Computed values

DFT (PBEsol) gives Hg2AsBr in P3m1 (on the lattice of Hg2AsCl) a density of states within about 0.2 eV of the Fermi level of 0.260 states/eV per atom and a mean Fermi velocity of 7.041 10⁵ m/s.
optB86b-vdW gives tetragonal I1 P1 Pt8 in No. 81 a density of states within about 0.2 eV of the Fermi level of 0.444 states/eV per atom.
r2SCAN meta-GGA gives hexagonal Mo1 Ru3 in No. 187 a density of states within about 0.2 eV of the Fermi level of 0.935 states/eV per atom and a mean Fermi velocity of 4.849 10⁵ m/s.
PBE+SOC gives rhombohedral Ag2 Br3 in No. 167 a density of states within about 0.2 eV of the Fermi level of 1.124 states/eV per atom.
DFT (PBEsol) gives Fe2TeSe in R-3m (remark: doubtful) a density of states within about 0.2 eV of the Fermi level of 1.152 states/eV per atom and a mean Fermi velocity of 2.339 10⁵ m/s.
r2SCAN meta-GGA predicts that tetragonal Ni1 Ti1 in No. 123 has a density of states within about 0.2 eV of the Fermi level of 1.295 states/eV per atom, a mean Fermi velocity of 3.402 10⁵ m/s and an energy relative to the CsCl type structure of 22.65 meV/atom.
DFT-LDA gives monoclinic S2 Se1 Ti3 in No. 8 (-0.8% axial strain in the [100] direction) (remark: doubtful) a density of states within about 0.2 eV of the Fermi level of 0.205 states/eV per atom.
DFT (PBE) gives hexagonal Ge1 Pt6 Si2 in No. 189 a density of states within about 0.2 eV of the Fermi level of 0.205 states/eV per atom.
r2SCAN meta-GGA predicts that hcp iridium in No. 194 has a density of states within about 0.2 eV of the Fermi level of 1.167 states/eV per atom and a mean Fermi velocity of 5.530 10⁵ m/s.
r2SCAN meta-GGA predicts that rhombohedral C1 Ge1 Sn1 Ti1 in No. 160 has a density of states within about 0.2 eV of the Fermi level of 0.617 states/eV per atom and a mean Fermi velocity of 4.687 10⁵ m/s.
revPBE predicts that L12 Fe3Pd in Pm-3m has a density of states within about 0.2 eV of the Fermi level of 1.177 states/eV per atom, a mean Fermi velocity of 2.961 10⁵ m/s, a spin polarisation near the Fermi level of -74.50 % and a largest spin moment on one atom of 2.775 μB.
DFT (PBEsol) gives orthorhombic Nb1 O3 Sr1 in No. 74 a density of states within about 0.2 eV of the Fermi level of 0.268 states/eV per atom.
DFT (PBEsol) gives silver (remark: doubtful) a density of states within about 0.2 eV of the Fermi level of 0.264 states/eV per atom.
r2SCAN+rVV10 predicts that 1T-chromium disulfide has a density of states within about 0.2 eV of the Fermi level of 0.537 states/eV per atom, a mean Fermi velocity of 3.691 10⁵ m/s, a spin polarisation near the Fermi level of 69.20 % and a largest spin moment on one atom of 2.471 μB.
DFT (PBE) gives orthorhombic N1 Ti1 W1 in No. 31 a density of states within about 0.2 eV of the Fermi level of 0.494 states/eV per atom.
DFT (PBE) predicts that rhombohedral C1 In2 Te1 in No. 166 (at 1 GPa) has a density of states within about 0.2 eV of the Fermi level of 0.337 states/eV per atom and a mean Fermi velocity of 7.971 10⁵ m/s.
DFT (PBE) gives tetragonal ordered Ta0.5Nb0.5Ir in No. 123 (+1.6% isotropic strain within the (001) plane) a density of states within about 0.2 eV of the Fermi level of 0.800 states/eV per atom.
DFT (PBEsol) predicts that Hf2TiN3 in P-3m1 (-4.5% biaxial strain in the (0001) plane) has a density of states within about 0.2 eV of the Fermi level of 0.317 states/eV per atom, an energy relative to the unstrained cell of 71.13 meV/atom and a mean in-plane stress, positive in tension of -24.79 GPa.
RPBE predicts that MnRhNiPb in F-43m has a density of states within about 0.2 eV of the Fermi level of 0.863 states/eV per atom, a mean Fermi velocity of 3.693 10⁵ m/s, a spin polarisation near the Fermi level of -35.78 % and a largest spin moment on one atom of 4.043 μB.
DFT (PBE) predicts that orthorhombic Si2 Ti1 W1 in No. 44 (+1% axial strain in the [001] direction) has a density of states within about 0.2 eV of the Fermi level of 0.368 states/eV per atom and a mean Fermi velocity of 5.090 10⁵ m/s.
DFT-LDA predicts that tetragonal N5 Nb2 Ti3 in No. 139 (+2% axial strain in the [100] direction) has a density of states within about 0.2 eV of the Fermi level of 0.434 states/eV per atom, an energy relative to the unstrained cell of 5.284 meV/atom and a uniaxial stress, positive in tension of 8.506 GPa.
r2SCAN meta-GGA gives cubic Mo1 Ru1 V2 in No. 225 (at 6 GPa) a density of states within about 0.2 eV of the Fermi level of 0.423 states/eV per atom.
DFT (PBEsol) gives a nanosheet of Hf2 Se6 Ti1 (uniaxially strained by +2% along a shortest lattice vector) a density of states within about 0.2 eV of the Fermi level of 0.193 states/eV per atom, an energy relative to the unstrained cell of 2.512 meV/atom and a uniaxial stress, positive in tension of 1.190 N/m.
rev-vdW-DF2 gives Zn2AgAl in F-43m a density of states within about 0.2 eV of the Fermi level of 0.380 states/eV per atom and a mean Fermi velocity of 12.57 10⁵ m/s.
DFT-LDA predicts that ScN in Fm-3m (+2% uniaxial strain along [111], other dimensions held) has a density of states within about 0.2 eV of the Fermi level of 0.033 states/eV per atom, an energy relative to the unstrained cell of 5.818 meV/atom and a uniaxial stress, positive in tension of 9.000 GPa.
DFT (PBEsol) predicts that cubic zinc arsenide in No. 224 (lattice parameters set to Zn3P2 values) (remark: doubtful) has a density of states within about 0.2 eV of the Fermi level of 0.142 states/eV per atom.
DFT-LDA gives rhombohedral Sn1 Te2 Zn1 in No. 166 (lattice parameters set to PbZnTe2 values) a density of states within about 0.2 eV of the Fermi level of 0.319 states/eV per atom and a mean Fermi velocity of 7.956 10⁵ m/s.
DFT (PBEsol) gives trigonal Cd2 Eu1 P1 Sb1 in No. 156 (remark: doubtful) a density of states within about 0.2 eV of the Fermi level of 0.281 states/eV per atom and a spin polarisation near the Fermi level of 80.71 %.
r2SCAN meta-GGA predicts that a sheet of NbSe2 (-1.5% biaxial strain in its plane) has a density of states within about 0.2 eV of the Fermi level of 0.860 states/eV per atom, an energy relative to the unstrained cell of 7.498 meV/atom and a mean in-plane stress, positive in tension of -2.102 N/m.
DFT (PBE) gives CaCu5-type YCu5 in No. 191 a density of states within about 0.2 eV of the Fermi level of 0.553 states/eV per atom.
DFT-LDA gives cubic Ca1 O3 W1 in No. 221 (at 6 GPa) a density of states within about 0.2 eV of the Fermi level of 0.315 states/eV per atom.
DFT (PBEsol) predicts that TiSnS2Se2 in C2/m (+1% uniaxial strain along [010]) has a density of states within about 0.2 eV of the Fermi level of 0.288 states/eV per atom.